First-principles data

HfB2O5 (P21/c, no. 14) by r²SCAN -> atomization energy per atom with SOC 7.11 eV/atom
Bi2ScSr (R-3m, no. 166) by r²SCAN+rVV10 -> modulus of the scandium nuclear quadrupole coupling e²Qq/h 1.06 MHz, Sc NQR frequency ν_NQR (highest line) 0.228 MHz, electric field gradient Vzz at Bi 1.16 ×10²¹ V/m², (Vxx − Vyy)/Vzz at the Bi site 0.00, modulus of the bismuth nuclear quadrupole coupling e²Qq/h 11.8 MHz, Bi NQR frequency ν_NQR (highest line) 1.97 MHz
NaLi4Cl5 (C2/m) by r²SCAN -> average Bader charge of Na 0.87 e, average Bader charge of Li 0.92 e, average Bader charge of Cl -0.91 e
Al7Mg3Si4O22 (Amm2, no. 38) by r²SCAN -> calculated band-gap energy 1.42 eV